Simulation summary

Compound	Case	Method	Remark	Segregation energy relative to a substitutional site in bulk TiSi₂ (negative = favorable segregation) [eV]
manganese substituted for silicon at the coherent interface between C54-phase TiSi₂(001) and oxygen-terminated alpha-quartz SiO₂(0001)	substituting for Si 1.6 Å from the interface plane, one solute atom per 0.59 nm², matched at 1:1 surface cells, rotated by 0.1°, SiO2 strained by -2.9% and -3.4%, with a the shortest axis and c the longest	r²SCAN	not checked against measurements; an idealized interface, with no sites tried inside the SiO2	-0.91